DFT results

When KLi₂SbCl₆ [R3̄, no. 148] is calculated with r²SCAN+rVV10, the energy separation ΔE to the next valence band is 1.29 eV.
We ran r2SCAN meta-GGA on Y₄InGe₃ [Pmm2, no. 25] and found that its product of resistivity and electron mean free path along the least favourable axis is 65.1 ×10⁻¹⁶ Ω m².
When C8H7BrO2 [P21] is calculated with r²SCAN+rVV10, the electron effective mass me* along the b direction is 1.9 m_0 and the me*[100] is 3.0 m_0.
We ran r2SCAN meta-GGA on Bi₂MgO₄ [C2/m, no. 12] and found that its bulk modulus B0 is 59 GPa.
We ran r2SCAN meta-GGA on GaCr5Se8 [F-43m] and found that its site-resolved magnetic moment (Ga) is 0.04 μ_B.
We ran HSE06 hybrid DFT on TlCdFeF₆ [P3̄1c, no. 163] and found that its calculated minimum direct energy gap is 3.96 eV and its bandgap calculated with spin–orbit coupling (SOC) is 3.90 eV.
When La₂MgS₄ [I4̄2d, no. 122] is calculated with r²SCAN+SOC, the SO split-off energy is 0.15 eV, the VB spin splitting is 0.00 meV and the conduction-band spin splitting is 1 meV.
We ran r²SCAN+rVV10 shifted to the HSE06 gap on TlRuCl₆ [C2/c, no. 15] and found that its calculated absorption onset relative to the band gap is 0.02 eV, its photon energy at which the direct absorption coefficient reaches 10 μm⁻¹ is 0.85 eV, its α_direct at λ = 589 nm is 25 per μm and its ideal solar cell efficiency for a 0.5 μm thick absorber with direct absorption only is 20.5 %.
We ran r2SCAN meta-GGA on BaCu₂Al [P6₃/mmc, no. 194] and found that its ε″ (interband, 0.5 eV) is 28, its ε″ (interband, 0.75 eV) is 20, its ε″ (interband, 1 eV) is 20, its ε″ (interband, 1.25 eV) is 18, its ε″ (interband, 1.5 eV) is 15 and its ε″ (interband, 2 eV) is 8.6.
We ran HSE06 hybrid DFT on LaNiO2(O2) [P-1] and found that its calculated minimum direct energy gap is 2.68 eV.
In experiments on TeI (P-1), the density is 5.49 g/cm³ (α, single crystal, X-ray density, X-ray diffraction) and the formation enthalpy is -7.91 kJ/mol (α, 298.15 K, e.m.f.). We ran r²SCAN+rVV10 on α-TeI [P-1] and found that its E_hull is 8 meV per atom, its E_coh per atom is 2.06 eV atom⁻¹, its theoretical density is 5.42 g/cm^3 and its formation enthalpy with spin-orbit coupling is -0.078 eV atom⁻¹.
We ran r2SCAN meta-GGA on Zr₄TiCu [P4/mmm, no. 123] and found that its g(EF) is 0.96 per eV per atom.
When Sc₂Rh₄ZnIn [P4/mmm, no. 123] is calculated with r2SCAN meta-GGA, the shortest Rh–Zn bond length is 2.70 Å, the shortest Sc–Rh bond length is 2.70 Å and the shortest Rh–In bond length is 2.75 Å.
When Tl₆MnI₈ [P3̄1m, no. 162] is calculated with r²SCAN+U+rVV10, the principal component of the electric field gradient at the thallium site is 6.73 ×10²¹ V/m², the thallium electric field gradient (EFG) asymmetry parameter is 0.09, the principal component of the electric field gradient at the manganese site is 0.60 ×10²¹ V/m², the manganese electric field gradient (EFG) asymmetry parameter is 0.00, the magnitude of e²qQ/h at the Mn site is 4.75 MHz and the highest zero-field quadrupole resonance frequency of the Mn nuclei is 1.43 MHz.
We ran r²SCAN+rVV10 on C17H13ClN2O [P-1] and found that its hole effective mass at 5° from the b axis is 3.9 m_0, its hole effective mass at 8° from the normal to the bc plane is 5.0 m_0 and its hole mass 3° off the ab-plane normal is 34 m_0.
When C₁₉H₁₅BINO₂ [P1̄, no. 2] is calculated with r²SCAN+rVV10, the average net Bader charge per C atom is -0.01 e, the average net Bader charge per H atom is 0.14 e, the average net Bader charge per B atom is 2.30 e, the average net Bader charge per O atom is -1.47 e, the average net Bader charge per N atom is -1.33 e and the average net Bader charge per I atom is 0.10 e.